{"formula": "Mg8Ni2Pt", "sg": "C2/m", "xc": "r2SCAN meta-GGA", "Bader partial charge averaged over Mg sites [e]": 1.44, "Bader partial charge averaged over Ni sites [e]": -3.71, "Bader partial charge averaged over Pt sites [e]": -4.10}
{"formula": "CaF6LiMn", "sg": "No. 15", "xc": "r2SCAN+U", "E_f [eV/atom]": -3.36}